Compound; Symmetry; Case; Method; Result
Bi4S3Te3; C2/m; -; PET-MAD-S 1.6+D3(BJ) (machine-learned potential); lowest optical-branch frequency at the BZ center (negative for an imaginary mode) 20.57 1/cm
SnSiC2; No. 115; in the unit cell of GeSiC2; PBEsol; "lowest optical-branch frequency at the BZ center (negative for an imaginary mode) 230.3 1/cm; average electronic part of the relative permittivity 7.865; direction-averaged n(0) 2.804; optical anisotropy Δn (ne − no) 0.035"
Se; No. 152; +2% biaxial strain in (0001), no Poisson relaxation; PBE+D3(BJ); lowest optical-branch frequency at the BZ center (negative for an imaginary mode) 117.8 1/cm
ZnTe; F-43m; +1.6% biaxial strain in the (001) plane; PBE+D3(BJ); lowest optical-branch frequency at the BZ center (negative for an imaginary mode) 190.7 1/cm
BaSrHfPbO6; No. 216; -; PBEsol; lowest optical-branch frequency at the BZ center (negative for an imaginary mode) -154.2 1/cm
KBiZr2Se6; P4/mmm; -; MACE-MPA-0 (machine-learned potential); lowest optical-branch frequency at the BZ center (negative for an imaginary mode) -75.73 1/cm
SnSi7; P3m1; -; GFN1-xTB (tight binding); lowest optical-branch frequency at the BZ center (negative for an imaginary mode) 45.70 1/cm
beta-PtO2; Pnnm; -2.4% biaxial strain in the (001) plane; PBE; lowest optical-branch frequency at the BZ center (negative for an imaginary mode) 175.9 1/cm
ZnCdGaAl3O8; No. 160; +1.5% biaxial strain in (0001), no Poisson relaxation; r²SCAN; lowest optical-branch frequency at the BZ center (negative for an imaginary mode) 148.9 1/cm
PbCdSSe; R3m; -; PET-OMat-S (machine-learned potential); lowest optical-branch frequency at the BZ center (negative for an imaginary mode) 22.06 1/cm
WVN2; No. 25; -; SevenNet-l3i5 (machine-learned potential); lowest optical-branch frequency at the BZ center (negative for an imaginary mode) 128.9 1/cm
Mo3Ni; Pm-3m; -; PBEsol; lowest optical-branch frequency at the BZ center (negative for an imaginary mode) 189.9 1/cm